DFT results

Within r2SCAN+rVV10, cubic Ge(110)/tetragonal BAsO$_4$(100) is found to have a work of separation of 0.626 J/m², a shortest distance across of 1.90 Å and an interface dipole of -0.330 eV.
Within r2SCAN+rVV10 with HSE06 band edges, a tetragonal ZrAl$_3$(101)/orthorhombic MoO$_3$(100) Schottky contact (remark: this method failed a lab check: a barrier's change between two metals on one substrate) is found to have an electron barrier of 0.201 eV and a hole barrier of 3.00 eV.
Within r2SCAN+rVV10 with HSE06 band edges, the ML PdS$_2$/Pt$_3$Sn(111) interface (remark: this method failed a lab check: a barrier's change between two contacts, against spectra) is found to have an electron barrier of 0.668 eV and a hole barrier of 1.57 eV.
orthorhombic CaSc$_2$O$_4$(001)/trigonal Ho$_2$O$_2$Se(0001) was studied in r2SCAN+rVV10 with HSE06 band edges (remark: 4f levels left out), where its valence offset (film less substrate) equals -2.14 eV and its conduction offset (film less substrate) equals 0.0933 eV.
tetragonal Ca$_4$As$_2$O(001)/cubic BaSnO$_3$(100) was studied in r2SCAN+rVV10 with HSE06 band edges, where its valence offset (film less substrate) equals 3.21 eV and its conduction offset (film less substrate) equals 2.49 eV.
Within r2SCAN+rVV10, rhombohedral Bi(0001)/tetragonal Pd$_4$Se(100) is found to have a shortest distance across of 2.65 Å and a contact potential of -0.655 eV.
Within dielectric-dependent PBE0, GaN with an a-Sc$_{0.8}$Al$_{0.2}$O$_{1.5}$ overlayer (remark: a learned potential made the glass) is found to have a calculated insulator gap of 6.04 eV.
Within r2SCAN+rVV10, cubic HoTe(100)/cubic KCl(100) is found to have a shortest distance across of 3.19 Å and an interface dipole of 2.21 eV.
The (11$\bar{2}$) face of copper cadmium gallium sulfide CuCdGaS$_3$ in #8 was studied in DFT (r2SCAN), where its surface energy equals 0.5 J/m².
monolayer InSe on RuO2(110) was studied in r2SCAN+rVV10, where its unrelaxed work of separation equals 0.385 J/m², its spacing equals 2.27 Å, its work function of the contact equals 5.46 eV and its change of vacuum level on adding the sheet equals -0.256 eV.
rhombohedral CaCN$_2$(01$\bar{1}$2)/orthorhombic Ca$_3$GeO(121), fit 2 was studied in r2SCAN+rVV10 with HSE06 band edges, where its valence offset (film less substrate) equals -3.80 eV and its conduction offset (film less substrate) equals 0.445 eV.
Within DFT (r2SCAN), Ta8Sn in R-3 is found to have a formation energy of 0.0 eV per atom.
Within RPBE, the (0001) face of Y$_3$Rh$_2$Cu intermetallic in #164 is found to have an adsorption energy of O by RPBE of -2.42 eV.
Within HSE06 + SOC, the InAlAs (In content 50%)/In$_{0.6875}$Al$_{0.3125}$As$_{0.9375}$Sb$_{0.0625}$ interface, (001) orientation, at the in-plane lattice constant of AlP$_{0.4375}$Sb$_{0.5625}$ is found to have an electron barrier from the first layer into the second of -0.288 eV, a hole barrier from the first layer into the second of -0.296 eV, a calculated first layer's gap of 1.45 eV and a calculated second layer's gap of 0.869 eV.
Ir(111)/baddeleyite-structured HfO$_2$(111) was studied in r2SCAN+rVV10, where its spacing equals 1.76 Å.
cubic SrO(100)/hexagonal Li$_3$As(0001) was studied in r2SCAN+rVV10 with HSE06 band edges, where its valence offset (film less substrate) equals -2.63 eV and its conduction offset (film less substrate) equals 1.06 eV.
cubic Be$_2$C(111)/cubic GaAs(111)A, fit 2 was studied in r2SCAN+rVV10, where its work of separation equals 0.614 J/m², its shortest distance across equals 2.48 Å and its interface dipole equals -0.861 eV.
Within r2SCAN+rVV10, orthorhombic Ni$_2$Si(100)/tetragonal CuAlTe$_2$(110) (remark: this method failed a lab check: work of separation) is found to have a work of separation of 1.77 J/m².
Within r2SCAN+rVV10, C2/m Nb2Se(100) on Cmcm BaPd(010) is found to have a work of separation of 1.12 J/m², a shortest distance across of 2.65 Å and a contact potential of 1.88 eV.
cubic RuSe$_2$(100)/cubic ZnGa$_2$O$_4$(100) was studied in r2SCAN+rVV10, where its shortest distance across equals 2.09 Å and its interface dipole equals -0.520 eV.
tetragonal Pb$_2$ZrTiO$_6$(110) [perovskite (100)]/orthorhombic Sr$_3$As$_4$(110) was studied in r2SCAN+rVV10 with HSE06 band edges, where its valence offset (film less substrate) equals -2.25 eV.
tetragonal RuO$_2$(100)/rhombohedral NaTlO$_2$(10$\bar{1}$4) was studied in r2SCAN+rVV10, where its shortest distance across equals 1.91 Å and its interface dipole equals 1.35 eV.
the ML WSi$_2$N$_4$/RuAl(110) interface was studied in r2SCAN+rVV10 with HSE06 band edges (remark: this method failed a lab check: a barrier's change between two contacts, against spectra), where its electron barrier equals 1.24 eV and its hole barrier equals 1.45 eV.
Within r2SCAN+rVV10, In(101) on Nb2O5(100) (B-type pentoxide structure) (remark: this method failed a lab check: a work of adhesion's change between two substrates) is found to have a work of separation of 0.620 J/m², a work of adhesion (at most twice the metal's surface energy) of 0.623 J/m² and a contact angle of 78.2 degrees.
Within r2SCAN+rVV10, trigonal PtSe$_2$(0001)/cubic GaN(111)A (remark: this method failed a lab check: work of separation) is found to have a work of separation of 0.754 J/m².
cubic YPt$_2$(110)/cubic Bi$_2$Ru$_2$O$_7$(110) was studied in r2SCAN+rVV10, where its work of separation equals 3.83 J/m², its shortest distance across equals 2.07 Å and its contact potential equals -1.53 eV.
the yttrium gold silicide YAu$_2$Si in #63 was studied in DFT (r2SCAN), where its density equals 11.15 g/cm³, its energy above competing phases equals 45 meV/atom, its cohesive energy equals 4.62 eV/atom and its states at Fermi level equals 0.36 per eV per atom.
Within r2SCAN+rVV10, trigonal Li$_2$CeP$_2$(0001)/cubic GaAs(111)A, fit 2 is found to have a work of separation of 1.01 J/m², a shortest distance across of 2.51 Å and an interface dipole of -1.83 eV.
Within r2SCAN+rVV10, trigonal Ti$_3$O(10$\bar{1}$1)/cubic Cu(100), fit 4 is found to have a work of separation of 3.50 J/m², a shortest distance across of 2.37 Å and a contact potential of -1.10 eV.
Within r2SCAN+rVV10, hexagonal Ti(0001)/trigonal Ti$_6$O(0001) is found to have a work of separation of 4.72 J/m², a shortest distance across of 2.08 Å and a contact potential of 0.556 eV.
Pnma NdRhO3(011) on P63/mmc K3P(0001) was studied in r2SCAN+rVV10, where its work of separation equals 1.86 J/m², its shortest distance across equals 2.16 Å and its interface dipole equals 2.06 eV.
Within r2SCAN+rVV10, Fm-3m Al(110) on Cmcm ScGe(010) is found to have a work of separation of 2.02 J/m², a shortest distance across of 2.55 Å and a contact potential of 1.40 eV.